Calculated properties

Within LDA, cubic NbRu2Ga in Fm-3m (in the VRu2Ga lattice) is found to have a lowest Γ-point phonon frequency excluding acoustic modes (imaginary reported as negative) of 235.4 1/cm.

Within PET-OMat-S (machine-learned potential), Li2Ta2SeS3 in P3m1 (+1.5% uniaxial strain along [1-100]) is found to have an atomic volume of 17 Å³/atom.